Ba2IrO4 [I4/mmm], single silicon impurity atom | DFT-r2SCAN (remark: it replaces Ir) | heat of solution at saturation 2.02 eV | change of volume 8.0 Å³ per solute atom
D023 MnPd3 [I4/mmm], dilute Au solute | DFT-r2SCAN (remark: it replaces Pd) | heat of solution at saturation 0.02 eV | change of volume 2.6 Å³ per solute atom
oP10-chromium tetraboride, dilute Sr substituting for Cr | DFT-r2SCAN | heat of solution at saturation 13.48 eV | change of volume 17.0 Å³ per solute atom
CaMnBi2 [P4/nmm], single palladium impurity atom | r²SCAN+rVV10 (remark: it replaces Mn) | heat of solution at saturation 0.68 eV | change of volume -6.8 Å³ per solute atom | solute moment 0.1 μB
orthorhombic palladium diselenide, single manganese impurity atom | r²SCAN+rVV10 (remark: it replaces Pd) | heat of solution at saturation 0.93 eV | change of volume 2.2 Å³ per solute atom | solute moment 4.2 μB
LiTbGe [P-62m], single arsenic impurity atom | DFT-r2SCAN (remark: it replaces Ge) | heat of solution at saturation -0.09 eV | change of volume -2.6 Å³ per solute atom
epsilon-Cu3Sn [Pmmn], single lanthanum impurity atom | DFT-r2SCAN (remark: it replaces Sn) | heat of solution at saturation 3.00 eV | change of volume 16.9 Å³ per solute atom
tetragonal Cr5Si3, single phosphorus impurity atom | DFT-r2SCAN (remark: it replaces Si) | heat of solution at saturation 0.25 eV | change of volume -1.5 Å³ per solute atom
alpha-niobium subcarbide [Pnma], dilute Mg substituting for Nb | DFT-r2SCAN | heat of solution at saturation 1.81 eV | change of volume 0.5 Å³ per solute atom
η-Ti3Cu3O, single arsenic impurity atom | DFT-r2SCAN (remark: it replaces Cu) | heat of solution at saturation 0.82 eV | change of volume 1.6 Å³ per solute atom
Zr2Ga3 [Fdd2], single tin impurity atom | DFT-r2SCAN (remark: it replaces Ga) | heat of solution at saturation 0.41 eV | change of volume 7.7 Å³ per solute atom
Y5Sn3 [P6_3/mcm], single gallium impurity atom | DFT-r2SCAN (remark: it replaces Sn) | heat of solution at saturation 0.01 eV | change of volume -6.0 Å³ per solute atom
ε-Ag3Sn, single silicon impurity atom | DFT-r2SCAN (remark: it replaces Sn) | heat of solution at saturation 0.89 eV | change of volume -8.1 Å³ per solute atom
TaW [Fd-3m], single copper impurity atom | DFT-r2SCAN (remark: it replaces Ta) | heat of solution at saturation 1.24 eV | change of volume -4.7 Å³ per solute atom
Nb4CuSi [P4/mcc], single zinc impurity atom | DFT-r2SCAN (remark: it replaces Cu) | heat of solution at saturation 0.00 eV | change of volume 2.0 Å³ per solute atom
Ni3PtSi4 [P21/m], dilute Ga solute | DFT-r2SCAN (remark: it replaces Si) | heat of solution at saturation 0.23 eV | change of volume 1.6 Å³ per solute atom
FePd2 [I4/mmm], dilute Nb solute | DFT-r2SCAN (remark: it replaces Fe) | heat of solution at saturation 0.53 eV | change of volume 4.9 Å³ per solute atom | solute moment -0.5 μB
tetragonal molybdenum disilicide, dilute B substituting for Si | DFT-r2SCAN | heat of solution at saturation 1.66 eV | change of volume -5.3 Å³ per solute atom
dicalcium ruthenate (Ca2RuO4) [P2_1/c], single copper impurity atom | DFT-r2SCAN (remark: it replaces Ru) | heat of solution at saturation 0.50 eV | change of volume 0.8 Å³ per solute atom | solute moment -0.5 μB
Co3Ru [P-6m2], single copper impurity atom | DFT-r2SCAN (remark: it replaces Ru) | heat of solution at saturation -0.12 eV | change of volume -2.3 Å³ per solute atom
ScPtZn [Cmcm], dilute Sn solute | DFT-r2SCAN (remark: it replaces Sc) | heat of solution at saturation 0.23 eV | change of volume 0.7 Å³ per solute atom
Mn6Ge2B [P-62m], single silicon impurity atom | DFT-r2SCAN (remark: it replaces B) | heat of solution at saturation -0.26 eV | change of volume 7.9 Å³ per solute atom | solute moment -0.2 μB
MoN [P63/mmc], dilute Ni solute | DFT-r2SCAN (remark: it replaces Mo) | heat of solution at saturation 1.30 eV | change of volume -2.0 Å³ per solute atom
Gd2BiO2 [I4/mmm], dilute Cu solute | DFT-r2SCAN (remark: it replaces Bi) | heat of solution at saturation 0.69 eV | change of volume 2.3 Å³ per solute atom
B33 TiNi [Cmcm], dilute Cu solute | DFT-r2SCAN (remark: it replaces Ni) | heat of solution at saturation 0.25 eV | change of volume 2.1 Å³ per solute atom
GaTi3N2 [P6_3/mmc], single selenium impurity atom | DFT-r2SCAN (remark: it replaces Ga) | heat of solution at saturation 1.16 eV | change of volume -2.2 Å³ per solute atom
1T-vanadium disulfide, single copper impurity atom | r²SCAN+rVV10 (remark: it replaces V) | heat of solution at saturation 1.44 eV | change of volume 0.0 Å³ per solute atom | solute moment -0.4 μB
Pd7Se2 [P21/c], dilute Hf solute | DFT-r2SCAN (remark: it replaces Se) | heat of solution at saturation 1.39 eV | change of volume 5.0 Å³ per solute atom
AlB2-type tantalum diboride [P6/mmm], single manganese impurity atom | DFT-r2SCAN (remark: it replaces Ta) | heat of solution at saturation -0.15 eV | change of volume -1.3 Å³ per solute atom | solute moment 3.6 μB
layered perovskite distrontium ruthenate, single silicon impurity atom | DFT-r2SCAN (remark: it replaces Ru) | heat of solution at saturation 1.81 eV | change of volume -10.6 Å³ per solute atom
Mg5Pd2 [P6_3/mmc], single gold impurity atom | DFT-r2SCAN (remark: it replaces Pd) | heat of solution at saturation 0.01 eV | change of volume 4.2 Å³ per solute atom
Co2B [I4/mcm], dilute Ti solute on Co's site | DFT-r2SCAN | heat of solution at saturation 1.49 eV | change of volume 4.5 Å³ per solute atom | solute moment -0.2 μB